DFT results

According to PBE0-D3(BJ)//ωB97X-D3(BJ), the post-reaction complex for the gas-phase ligand metathesis RhCl(CO)₂ + SiH₂I₂ → RhI(CO)₂ + SiH₂ClI (S = 0) (remark: not checked against measurements) has a 298 K enthalpy referenced to the isolated reactants of -136.3 kJ/mol.

According to ωB97M-V//ωB97X-D3(BJ), an intermediate complex in the ligand exchange HfCl₄ + SiH₂Cl₂ → HfHCl₃ + SiHCl₃ in the gas phase (in the singlet state, with the new bonds and those yet to be cleaved) (remark: not checked against measurements) has a 298 K enthalpy referenced to the isolated reactants of 88.8 kJ/mol.